First-principles data

Within RPBE against the same mixture relaxed again, ZnMn4N5 [No. 87] (compare: mixture) is found to have an energy in RPBE above the mixture of its competing phases of 67 meV per atom. Within RPBE against the same mixture relaxed again, Li3SnGe2 [No. 63] (compare: mixture) is found to have an energy in RPBE above the mixture of its competing phases of 61 meV per atom.